Calculated properties

According to r2SCAN, a substitutional aluminum impurity at the silicon site paired with a substitutional oxygen impurity at the nitrogen site in β-trisilicon tetranitride (charge 0, on the N site with 3 Si at 1.73 Å) (remark: such values missed their lab check) has a defect-induced change in the 1s binding energy of one nitrogen atom 2.2 Å from the center of the defect (initial-state model, relative to the perfect crystal) of -0.71 eV, a ΔEB(N 1s) relative to the perfect crystal (initial state, mean of 2 atoms 2.3 Å from the defect centre) of -0.80 eV, a ΔEB(Si 2p) relative to the perfect crystal (initial state, mean of 2 atoms 2.3 Å from the defect centre) of 0.73 eV, a defect-induced change in the 1s binding energy of one nitrogen atom 2.8 Å from the center of the defect (initial-state model, relative to the perfect crystal) of 0.34 eV, a ΔEB(N 1s) relative to the perfect crystal (initial state, mean of 2 atoms 3.0 Å from the defect centre) of 0.08 eV and a ΔEB(Si 2p) relative to the perfect crystal (initial state, mean of 2 atoms 3.1 Å from the defect centre) of -0.28 eV.
At the ωB97M-V/SMD//B3LYP-D4 with 12 explicit outer waters and a learned potential's vibrations level, the aqueous conversion of [MoO(OH)3(H2O)] (trigonal bipyramidal, doublet) to [MoO(OH)3(H2O)2] (octahedral, doublet) (balanced by liquid water) (remark: not checked against measurements; unsure by about 10 kJ/mol) shows a standard-state Gibbs free energy change (25 °C) of 7.0 kJ/mol.
At the r2SCAN level, an O atom (bonded to 1 In, 1 Ga and 1 Zn; to 1 In, 1 Ga and 2 Zn without the defect; 2.86 Å from the defect) at an O vacancy (charge 0; the missing O was bonded to 1 In and 2 Zn; nearest metals Zn at 1.4 Å, In at 1.7 Å, Zn at 1.8 Å, In at 3.2 Å and Zn at 3.5 Å) in a-InGaZnO4 cooled at a rate of 270 × 10¹² K/s (remark: not checked against measurements; a learned potential made the glass; the structure isn't a minimum in HSE06; with the core hole its sign may differ) shows an O 1s XPS binding energy shift (initial-state approximation) referenced to the mean of all O sites in the defect-free film of 0.10 eV and an O 1s binding energy shift in the initial-state approximation, relative to the same atom without the defect of -0.13 eV.
According to PBEsol on r2SCAN geometries, W at an Ta site in a-TaB2 (mean over sites) (remark: not checked against measurements; a learned potential made the glass; sites were chosen for an easy hop of the host's atom) has an impurity–vacancy binding energy with a neighboring V_Ta (positive values mean attraction) of -0.03 eV, a jump barrier into an adjacent tantalum vacancy of 1.83 eV and a ΔEa vs Ta self-diffusion, vacancy hop (barrier difference − binding) of -0.11 eV.
At the r2SCAN level, an extra Ru atom in borosilicate glass with four B to 15 Si (charge +3, mean over cells' lowest sites) (remark: the glass is a bond-switching model) shows a net Bader charge of Ru of 1.56 e and a total spin moment M_tot of 1 μB.
At the r2SCAN level, a Si dangling bond (backed by two Si and one O) near the interface of SiO2 on Si(001) (model 3) (0.7 Å into the Si from interface 2, total charge +1, reaction: Si-H + H on an anion → bare Si + H2) (remark: one path at one site in one model; the H2 is bound to the site; the same calculation in HSE06 missed its lab check) shows a forward reaction barrier of 0.15 eV, a backward barrier of 0.06 eV and an energy of the final state relative to the initial state of 0.09 eV.
According to r2SCAN+rVV10, the reaction WF6 → WF5* + F* on amorphous HfO2 film surface with an areal OH density of 6.7/nm² (1.19 nm² cell) (remark: not checked against measurements; one patch of a glass that a learned potential made; other bonds change too) has a ΔEr for forming the adsorbed products from the non-interacting reactants, with the surface annealed of -2.06 eV.
At the r2SCAN level, a substrate-free layer, 1.34 nm thick, parallel to the (110) plane of cubic molybdenum (Im-3m) (6 atomic layers) shows a density of states at the Fermi level of 0.689 states/(eV atom).
According to r2SCAN, an O atom (bonded to 1 In and 2 Ga; 3.01 Å from the defect) at an O vacancy holding one H (charge +1; as H on metal; the missing O was bonded to 3 In and 1 Ga; nearest metals Ga at 1.9 Å, In at 2.2 Å, In at 2.5 Å, In at 2.8 Å and In at 3.2 Å) in amorphous In-Ga oxide (In:Ga = 1:1) (remark: not checked against measurements; a learned potential made the glass; without the cell's charged background, about 0.2 eV higher per unit of positive charge; with the core hole its sign may differ) has an O 1s XPS binding energy shift (initial-state approximation) referenced to the mean of all O sites in the defect-free film of -0.34 eV and an O 1s binding energy shift in the initial-state approximation, relative to the same atom without the defect of 0.07 eV.
At the HISS level, a Ge dangling bond (backed by two Si and one Ge) with added H near the interface of SiO2 on relaxed Si0.5Ge0.5(001) (0.9 Å into the Si0.5Ge0.5 from interface 1) (remark: one site in one model; shallow levels aren't counted; a lower structure may be missing) shows a charge state stable throughout the band gap of Si0.5Ge0.5 of 0.00 e.
According to r2SCAN, vacancy-compensated Sc-doped Pca2₁ ZrO2, Sc on 12.5% of cation sites and vacancies on 3.12% of O sites (stress-free, one quasi-random Zr28Sc4O62 cell, uniform polarization reversal through the tetragonal structure) (remark: not checked against measurements; the polar phase is strongly distorted) has a transition-state energy for polarization switching, relative to the initial polar state of 11.6 meV per formula unit, an energy difference between the reversed and initial states at fixed dopant positions of 5.7 meV per formula unit and a Ps = ΔP/2 along the c axis of 38.7 μC/cm².
According to B2GP-PLYP-D3(BJ)//ωB97X-D3(BJ), gaseous Ta(OH) (name: hydroxotantalum) (remark: the singlet is spin-contaminated, so the true gap is probably about twice this; spin-contaminated) has a ΔE_elec(singlet − triplet) of 0.29 eV.
At the PBE0-D3(BJ) level, gaseous Si(CH2tBu)Cl3 shows a molecular dipole moment of 2.41 D, a HOMO level of -8.70 eV, a calculated ΔE_HOMO-LUMO of 8.30 eV, a zero-point energy (ZPE) of 409.1 kJ/mol, a S° at T = 298 K of 459 J/(mol K) and a harmonic wavenumber of the most intense infrared absorption of 587 1/cm.
According to transition-state theory on PBE0-D3(BJ), the gas-phase reaction TaCl4(NHMe) → TaHCl4 + HN=CH2 (remark: not checked against measurements; the saddle lies below the separated products) has a log10 of the high-pressure-limit unimolecular rate constant k∞ in s⁻¹ at 200 °C of -8.6, a log10 of the high-pressure-limit unimolecular rate constant k∞ in s⁻¹ at 300 °C of -4.9 and a log10 of the high-pressure-limit unimolecular rate constant k∞ in s⁻¹ at 400 °C of -2.2.
According to DD-r2SCAN, an oxygen divacancy in α-aluminum(III) oxide (R-3c) (in its lowest form at each charge) (remark: the supercell may bias an open shell's anisotropy; not checked against measurements) has a minimum principal component of the elastic dipole tensor, charge state +1, Fermi level at the valence band maximum (positive for expansion) of -5.5 eV, a P2 (principal elastic dipole components ordered P1 ≤ P2 ≤ P3, positive = expansive), q = +1, EF = E_VBM of -2.0 eV and a largest principal elastic dipole component, q = +1, Fermi level referenced to and set at the VBM (positive sign for lattice dilation) of 6.6 eV.
At the HSE06-D3(BJ)//r2SCAN+rVV10 level, the reaction [C4H12NSi]* + Ru(dmbd)(CO)3 → [C4H12NSi]Ru(dmbd)(CO)2* + CO (Ru(dmbd)(CO)3 = tricarbonyl(2,3-dimethylbutadiene)ruthenium) at a full inhibitor layer of bis(dimethylamino)dimethylsilane (bound by SiMe2(NMe2)2 + H* → SiC4H12N* + C2H7N; 2.1 per nm²), less one molecule per cell, on amorphous SiO2 film surface with an areal OH density of 4.1/nm² (1.45 nm² cell) (remark: not checked against measurements; a higher saddle may lie on the way; an unconfirmed saddle; one patch of a glass that a learned potential made; the reference layer relaxed to a lower form; the slab has a lower form) shows a transition-state level, with the zero of energy at the separated reactants of 1.30 eV and an Ea from the adsorbed state of 2.01 eV.
According to optB88-vdW on rev-vdW-DF2 geometries, an ordered monolayer of the thiol C8H18S (R-SH → RS* + ½ H2, R = octyl) on adsorbate-free Pt(111) surface (5 molecules per nm², 1 per cell) (remark: not checked against measurements; noisy by about 0.05 eV) has a substrate workfunction (WF) before SAM deposition of 5.99 eV.
At the CCSD(T)//ωB97X-D3(BJ) level, gaseous ZrCl2(OH)2 (name: dichlorodihydroxozirconium) (remark: not checked against measurements) shows a vertical IP of 11.38 eV, an AIE of 10.65 eV, an EA_ad of 0.47 eV and an anion VDE of 1.67 eV.
At the transition-state theory on r2SCAN+rVV10 with RPBE's prefactor level, a single Ir adatom on fcc Co(111) (remark: this method missed its lab check on barriers; only a scale, as the barrier is under 3 kT) shows a Γ_hop per path in the easiest direction at 25 °C of 7.2e+11 s⁻¹, a Γ_hop per path in the easiest direction at 100 °C of 8.7e+11 s⁻¹, a Γ_hop per path in the easiest direction at 250 °C of 1.1e+12 s⁻¹ and a Γ_hop per path in the easiest direction at 400 °C of 1.2e+12 s⁻¹.
According to RPBE on rescaled r2SCAN geometries, a substrate-free layer, 0.57 nm thick, parallel to the (001) plane of tetragonal tantalum monophosphide (I4_1md) (4 atomic layers, unlike faces with the top one Ta-terminated, 300 K, current along the less conductive in-plane <100> axis) (remark: not checked against measurements; functionals differ widely on its moments) has a ballistic Landauer conductance per unit width at μ − EF = -0.2 eV of 4.15 G₀/nm, a ballistic Landauer conductance per unit width at μ − EF = -0.1 eV of 4.62 G₀/nm, a ballistic Landauer conductance per unit width at μ − EF = +0.1 eV of 4.24 G₀/nm and a ballistic Landauer conductance per unit width at μ − EF = +0.2 eV of 3.44 G₀/nm.
According to BEEF-vdW on rescaled rev-vdW-DF2 geometries, Si in place of one Al atom 2.1 Å below the Al/Ru-terminated RuAl(110) surface (remark: the same calculation in rev-vdW-DF2 missed its lab check on pure metals) has a formation energy of substitutional Si on the Al site (referenced to the elemental solids) of -0.31 eV and a ΔE_seg (this site minus the equivalent site at 4.2 Å depth) of 0.02 eV.
According to RPBE ΔSCF on r2SCAN+rVV10 geometries, an N atom (bonded to 2 C) of gaseous methyl isocyanide (CNMe) (isolated molecule) has a N 1s binding energy (referenced to the vacuum level, calibrated to one measured line) of 406.53 eV and an EB(N 1s) − EB(N 1s of N bonded to 3 H in gas-phase NH3) of 1.01 eV.
According to rev-vdW-DF2//r2SCAN+rVV10, the reaction GaCl3(g) → GaCl2* + Cl* (dissociative adsorption; GaCl2 goes to the N atom and Cl to the Ga atom) at two bonded surface atoms (bare Ga and bare N) on clean GaN (10-10) facet (1.32 nm² cell) (remark: not checked against measurements) has a reactant adsorption energy (negative if bound) of -2.85 eV.
At the r2SCAN+rVV10 level, HCHO on an otherwise clean Cu(111) surface (coverage 1.14 per nm², intact) shows a Q_Bader(adsorbate), net of -0.51 e and a ΔWF on adsorption of -0.32 eV.
According to r2SCAN+rVV10, the reaction HCl(g) → Cl(surface) + 1/2 H2(g) on Cl adsorbed on clean GaAs(110), coverage 1.5 nm⁻² (1.35 nm² cell) (remark: this method missed its lab check on metals) has an avg. reaction energy, zero to current coverage of -0.74 eV.
According to PBE0-D3(BJ)//ωB97X-D3(BJ), the gas-phase abstraction reaction of SiH3N(CH3)2 with CH3 to give SiH3N(CH2)(CH3) and CH4 has a heat of reaction ΔH at 298 K of -57.4 kJ/mol.
At the HSE06 level, a near-interface interstitial H atom in the Al2O3-on-Al0.25Ga0.75N(0001) stack (3.8 Å into the amorphous Al2O3 from interface 1, the Ga face, (0001), of Al0.25Ga0.75N against Al2O3, bonded to 1 O at charge +1, bonded to 2 Al at charge -1) (remark: one site in one model; one charge is only metastable; its depth differs with its charge; this method missed its lab check; includes rebonding) shows a vertical charge transition level above the Al0.25Ga0.75N VBM (charge 0 → +1) of 0.04 eV, a lattice relaxation energy following the vertical 0 → +1 transition of 4.58 eV and a mass-weighted displacement ΔQ between charge states +1 and 0 of 4.0 amu^½ Å.
At the HSE06 + Boltzmann transport with a constant mean free path level, rutile-type iridium(IV) oxide (r2SCAN structure) (remark: not checked against measurements) shows a transverse orbital magnetoresistance ratio averaged over three axes for field times mean free path of 100 T nm of 0.22 %, a transverse orbital magnetoresistance ratio averaged over three axes for field times mean free path of 1000 T nm of 11 %, a longitudinal orbital magnetoresistance Δρ/ρ at Bℓ = 100 T nm, averaged over three axes of 0.11 % and a longitudinal orbital magnetoresistance Δρ/ρ at Bℓ = 1000 T nm, averaged over three axes of 6.0 %.
At the RPBE level, D03 Cu3Al (remark: not checked against measurements; the lattice has imaginary phonons at 295 K in one or more functionals) shows a resistivity–mean free path product, constant-λ approximation of 7.38 ×10⁻¹⁶ Ω m².
At the B3LYP-D4/C-PCM level, the first intermediate in the aqueous cleavage of the Ge-O bond of Ge(OH)3-OSiH3 (a cluster model of SiGe's oxide) by two HF (3 further explicit waters, etchant at 1 mol/L, its parts already together, associative path; at this point: adduct) shows a Ge-O bond distance (bond to the leaving group) of 1.789 Å, an interatomic distance between Ge and F in the new bond of 1.843 Å and an angle θ between the newly formed bond and the bond to the leaving group (LG) of 92 degrees.
At the BEEF-vdW on rescaled rev-vdW-DF2 geometries level, W in place of one Si atom in the top plane of the Si-terminated MnP-type RhSi(011) surface (axes b < a < c) (remark: the same calculation in rev-vdW-DF2 missed its lab check on pure metals; magnetic, but relaxed without spin) shows a formation energy of substitutional W on the Si site (referenced to the elemental solids) of 3.68 eV.
At the HSE06 level, polar orthorhombic (Pca21) HfO2 with N on 3.12% of the anion sites and F on 3.12% of the anion sites (stress-free, Hf32O60N2F2 cell, single domain, axis 1 the long one and 3 along the polarization as counted from fluorite) (remark: not checked against measurements) shows a piezoelectric stress coefficient e33 of -1.03 C/m², a piezoelectric stress coefficient e31 of -1.78 C/m², a piezoelectric stress coefficient e32 of -1.33 C/m², a piezoelectric stress coefficient e15 of -0.31 C/m² and a piezoelectric stress coefficient e24 of 0.49 C/m².